DFT results

| crystal | space group | case | functional | remark | result | expt. |
|---|---|---|---|---|---|---|
| orthorhombic Hf2NbN3 | Cmcm, orthorhombic | - | PET-OMAD-S (machine-learned potential) | - | volume per atom 11 Å³/atom | - |
| cubic CsO4Cl | F-43m | +0.5% uniaxial strain along [110] | PBE+D3(BJ) | - | CBM effective mass 0.57 m0 | - |
| hexagonal TiC2 | P6/mmm, hexagonal | - | DFT (PBE) | - | volume per atom 8 Å³/atom | - |
| hexagonal W2MoN3 | P-6m2, hexagonal | ε_[1-100] = -2%, uniaxial | DFT (PBEsol) | - | average transverse strain 0.495 % | - |
| monoclinic CdZn5S3Se3 | Cm, monoclinic | (100) biaxial strain, ε_∥ = +3%, ε_⊥ = 0 | DFT-LDA | doubtful | elastic strain energy 17.78 meV atom⁻¹ | - |
| TaS2 | - | two-dimensional (2D) nanosheet, biaxial strain ε_∥ = -1.5% | MS2 | - | DOS within ~0.2 eV of E_F 0.722 states/eV per atom; elastic strain energy 7.871 meV atom⁻¹; mean in-plane stress (σ_xx + σ_yy)/2 (negative in compression) -2.657 N/m | - |
| tetragonal TiNbRu4Al2 | P4/mmm, tetragonal | - | r2SCAN meta-GGA | - | DOS within ~0.2 eV of E_F 0.610 states/eV per atom | - |
| trigonal Si3CSn2 | P3m1, trigonal | - | DFT (PBE) | - | computed band gap 0.0 eV | - |
| cubic Cs2PbClF6 | Fm-3m, cubic | - | TPSS | - | computed band gap 0.0 eV | - |
| monoclinic ordered TiTa0.5Nb0.5Si4 | Cm, monoclinic | - | DFT (PBEsol) | - | formation energy -0.6 eV per atom | - |
| rhombohedral ordered Hg0.5Mg0.5Se0.5Te0.5 | R3m, rhombohedral | - | MACE-MPA-0 (machine-learned potential) | without LO-TO splitting | highest-frequency Γ mode without LO–TO splitting 223 cm^-1 | - |
| PtGe | F-43m | on the lattice of SnGe | DFT (PBEsol) | - | DOS within ~0.2 eV of E_F 0.577 states/eV per atom; ⟨v_F⟩ 6.865 10⁵ m/s; shear modulus (VRH average) 11.22 GPa; polycrystalline Young's modulus (Hill) 25.62 GPa; single-crystal elastic constant C11 29.54 GPa; single-crystal elastic constant C12 3.10 GPa | - |
| monoclinic HfO2 | - | biaxially strained by -1.5% in the (010) plane | DFT (PBE) | - | computed band gap 4.1 eV | unstrained HfO2 (monoclinic, P21/c): band gap = 6.0 eV (approximate) |
| orthorhombic RePtS2Te2 | Imm2, orthorhombic | biaxially strained by -2% in the (100) plane | DFT (PBEsol) | - | volume per atom 22 Å³/atom | - |
| orthorhombic ordered In0.75Al0.25P0.5Sb0.5 | Amm2, orthorhombic | - | r2SCAN meta-GGA | - | volume per atom 29 Å³/atom | - |
| orthorhombic BaSrTiSnO6 | Pmmm, orthorhombic | (100) biaxial strain, ε_∥ = +2.4%, ε_⊥ = 0 | DFT-LDA | - | hole effective mass (harmonic mean over directions) 1.100 m0; average in-plane stress (σ_xx + σ_yy)/2 (tensile > 0) 9.243 GPa | - |
| tetragonal Cs2AuSbCl6 | P4/mmm, tetragonal | at p = 1 GPa | DFT (PBEsol) | - | change in cell volume -3.682 % | - |
| rhombohedral ordered MgSn0.5Ge0.5O3 | R3, rhombohedral | - | rigid-ion Morse (force field) | without LO-TO splitting | highest-frequency Γ mode without LO–TO splitting 805 cm^-1 | - |
| SbVS4 | - | sheet, on the lattice of SbVSe4 | DFT (PBE) | - | average nearest-neighbour interatomic distance 2.452 Å; out-of-plane distance between the outermost atoms 2.725 Å; average S-site bond length (3 nearest neighbors) 2.546 Å | - |
| rhombohedral ordered In0.2Al0.8Sb | R3m, rhombohedral | - | r2SCAN meta-GGA | - | cell length a 4.424 Å; lattice parameter c 54.19 Å; theoretical density 4.509 g cm⁻³; average nearest-neighbour interatomic distance 2.687 Å | - |
| Hf2WMo3N6 | P3m1 | -0.8% uniaxial strain along [0001] | r²SCAN+rVV10 | - | DOS within ~0.4 eV of E_F 0.388 states/eV per atom | - |
| cubic SrSnO3 | - | uniaxial strain ∥ [111]: +2%, transverse dimensions constant | TPSS | - | elastic strain energy 4.172 meV atom⁻¹; uniaxial stress σ (positive in tension) 5.086 GPa | - |
| CsCl-type MnNi | - | in the MnZn lattice | PET-OMat-S (machine-learned potential) | - | shear modulus (VRH average) 45.25 GPa; polycrystalline Young's modulus (Hill) 119.5 GPa; single-crystal elastic constant C11 139.0 GPa; single-crystal elastic constant C12 96.43 GPa; single-crystal elastic constant C44 74.56 GPa; Poisson's ratio from the Hill-averaged bulk and shear moduli 0.320 | - |
| hcp In | - | - | DFT (PBEsol) | - | DOS within ~0.2 eV of E_F 0.476 states/eV per atom | - |
| rhombohedral ScIn2GaO6 | R3, rhombohedral | - | vdW-DF | - | volume per atom 13 Å³/atom | - |
| tetragonal ordered PbZr0.5Ti0.5O3 | I4/m, tetragonal | - | HSE06 hybrid DFT | - | computed band gap 3.4 eV | - |
| trigonal TiWC | P3m1, trigonal | - | r2SCAN meta-GGA | - | formation energy -0.6 eV per atom | - |
| trigonal NbBGe2 | P3m1, trigonal | in the VBGe2 lattice | r2SCAN meta-GGA | - | average nearest-neighbour interatomic distance 2.449 Å; average Nb-site bond length (7 nearest neighbors) 2.505 Å | - |
| Pt2Mo-type MoNi2 | - | biaxially strained by -1% in the (001) plane | DFT (PBEsol) | - | DOS within ~0.2 eV of E_F 0.694 states/eV per atom; ⟨v_F⟩ 3.867 10⁵ m/s; elastic strain energy 3.691 meV atom⁻¹; average in-plane stress (σ_xx + σ_yy)/2 (tensile > 0) -4.815 GPa | - |
| orthorhombic InAl2 | Cmcm, orthorhombic | - | vdW-DF-cx | - | volume per atom 21 Å³/atom | - |
| ScYN2 | P4/mmm | - | DFT (PBE) | - | frequency of the lowest Γ-point optical mode (negative values denote imaginary frequencies) -145.7 cm^-1 | - |
| Ba3Ru2CoO9 | P-3m1 | - | PBE+U | - | magnetic moment 0.3 Bohr magnetons per atom | - |